Computed values

We ran DFT (PBEsol) on CsCaSbCl6 in P312 and found that its electron effective mass is 1.21 m_e.
When InAlS₃ in Pm3̄m is calculated with SevenNet-0 (machine-learned potential), the shear modulus (Hill average) is 9.15 GPa, the Young's modulus (Hill average) is 26.29 GPa, the elastic constant C11 is 104.4 GPa, the elastic constant C12 is 52.85 GPa, the elastic constant C44 is 3.77 GPa and the Poisson's ratio (Hill average) is 0.437.
When Ti2NiAl3 in R-3m is calculated with r2SCAN meta-GGA, the formation energy is -0.5 eV/atom.
When AgCo4MnSe8 in F-43m is calculated with r2SCAN meta-GGA, the volume is 19 Å³/atom.